rubidium plutonium bromide (RbPu₂Br₆) [No. 162] by r2SCAN+rVV10 → energy above hull 28 meV/atom, cohesive energy 3.84 eV/atom, density 4.95 g/cm³, formation energy with spin-orbit coupling -1.881 eV/atom
Nb3Co3Ir2 [Pmmm] by r2SCAN → mean Bader charge (Nb) 1.18 e, mean Bader charge (Co) -0.24 e, mean Bader charge (Ir) -1.41 e
HfV2O7 [Pa-3] by r2SCAN → electrons per atom (filled shells, Hf 5d) 1.6, band centre from the valence band top (filled shells, Hf 5d) -2.97 eV, electrons per atom (filled shells, V 3d) 2.9, band centre from the valence band top (filled shells, V 3d) -3.12 eV, electrons per atom (filled shells, O 2p) 4.8, band centre from the valence band top (filled shells, O 2p) -1.99 eV
Li3AlN2 [Ia-3] by r2SCAN → shear modulus 110 GPa, Young's modulus 248 GPa, Poisson ratio 0.13, density 2.41 g/cm³, hydrostatic bulk modulus 112 GPa, universal anisotropy index 0.14; vs lab value: density = 2.33 g/cm³ (cubic, experimental)
C₁₂H₈N₂O₄S₃ [No. 18] by r2SCAN + SOC → valence spin splitting 17 meV, valence spin splitting coefficient α 0.13 eV Å, conduction spin splitting 0.00 meV
intermetallic ScMg₂Ag₆ [No. 15] by r2SCAN → formation energy -0.1 eV per atom
Sc6CoAg2 [Amm2] by r2SCAN → field gradient Vzz (Co) 6.69 ×10²¹ V/m², field gradient's asymmetry (Co) 0.28, quadrupole coupling size (Co) 68.0 MHz, highest NQR line (Co) 14.4 MHz, field gradient Vzz (Ag) -11.2 ×10²¹ V/m², field gradient's asymmetry (Ag) 0.28
barium bismuth arsenide (Ba₃BiAs) [No. 65] by r2SCAN+rVV10 → interband ε2 (0.5 eV) 1.7, interband ε2 (0.75 eV) 1.3, interband ε2 (1 eV) 1.3, interband ε2 (1.25 eV) 2.3, interband ε2 (1.5 eV) 5.5, interband ε2 (2 eV) 5.9
CdTaO₃F [No. 11] by r2SCAN → nearest neighbours (Ta–O) 1.78 Å, nearest neighbours (Ta–F) 2.09 Å, nearest neighbours (Cd–O) 2.12 Å
lithium magnesium tin sulfide (Li₂MgSnS₄) [No. 82] by r2SCAN → field gradient Vzz (Mg) -0.079 ×10²¹ V/m², field gradient's asymmetry (Mg) 0.00, quadrupole coupling size (Mg) 0.382 MHz, highest NQR line (Mg) 0.115 MHz, field gradient Vzz (Sn) -0.193 ×10²¹ V/m², field gradient's asymmetry (Sn) 0.00
hafnium molybdenum boride (Hf₂MoB₂) [No. 127] by r2SCAN → absorption of a small sphere in water (400 to 700 nm) 14 μm²/μm³, absorption of a small sphere in water (700 to 1350 nm) 5.8 μm²/μm³
SeIBr [No. 8] by r2SCAN+rVV10 → electron mass (at 17° from [101]) 0.29 m_e, electron mass (along b) 0.67 m_e, electron mass (at 2° from [10−1]) 3.1 m_e